First-principles data

## Ta3NiC (space group Cmcm, no. 63)
r2SCAN results
orbital-resolved DOS at E_F for Ta 5d (eV⁻¹ per Ta atom): 0.78
orbital-resolved DOS at E_F for Ni 3d (eV⁻¹ per Ni atom): 0.78
orbital-resolved DOS at E_F for C 2p (eV⁻¹ per C atom): 0.068

## C18H19NO (space group P-1, no. 2)
r2SCAN results
r2SCAN band gap without spin-orbit coupling: 3.45 eV

## La4Pt2Ag5 (space group P2/m, no. 10)
r2SCAN results
imaginary dielectric function ε_2 (interband only) at 0.5 eV: 83
imaginary dielectric function ε_2 (interband only) at 0.75 eV: 45
imaginary dielectric function ε_2 (interband only) at 1 eV: 36
imaginary dielectric function ε_2 (interband only) at 1.25 eV: 23
imaginary dielectric function ε_2 (interband only) at 1.5 eV: 18
imaginary dielectric function ε_2 (interband only) at 2 eV: 11

## Rb5GdO4 (space group Pmmn)
r²SCAN+rVV10 results
calculated direct band gap: 1.99 eV

## Ni8Zn2Sn (space group C2/m)
r2SCAN results
3d-projected electron count per Ni site in the occupied bands: 8.9
normalized first moment of the occupied Ni 3d projected density of states about E_F: -1.88 eV
3d-projected electron count per Zn site in the occupied bands: 10
normalized first moment of the occupied Zn 3d projected density of states about E_F: -7.42 eV
5s-projected electron count per Sn site in the occupied bands: 1.4
normalized first moment of the occupied Sn 5s projected density of states about E_F: -8.91 eV

## Y2Fe3CoSi4 (space group P-4m2, no. 115)
r2SCAN results
magnetisation μ_0M: 0.35 T
spin polarization at E_F: -4 %

## PdAsTe (space group P213, no. 198)
r2SCAN results
unscreened free-carrier plasma energy ħω_p: 4.11 eV
lowest plasmon energy: 18.38 eV
α_s (opaque sample): 43 %
daylight transmittance of a 10 nm film: 22 %
average interband contribution to Im(ε) in the 800–2500 nm range: 27

## Mg2Ni2H5 (space group P4/mmm, no. 123)
r2SCAN results
small-sphere absorption in water over the 400–700 nm range: 27 μm²/μm³
small-sphere absorption in water over the 700–1350 nm range: 11 μm²/μm³

## MgRh8 (space group I4/mmm, no. 139)
r2SCAN results
imaginary dielectric function ε_2 (interband only) at 3 eV: 15
imaginary dielectric function ε_2 (interband only) at 5 eV: 4.8

## MgHfCl6 (space group P-31c, no. 163)
r²SCAN+rVV10 results
energy above the convex hull: 0.0 meV atom⁻¹
cohesive energy: 4.26 eV atom⁻¹
ρ: 3.43 g/cm^3
energy of formation including the spin-orbit interaction: -2.207 eV atom⁻¹

## sodium hexachloropalladate(IV) (space group P21/c, no. 14)
r2SCAN results
average Bader charge of Na: 0.90 e
average Bader charge of Pd: 1.04 e
average Bader charge of Cl: -0.47 e

## Zr4IrPd3 (space group Pm, no. 6)
r2SCAN results
formation energy from the elements: -0.78 eV atom⁻¹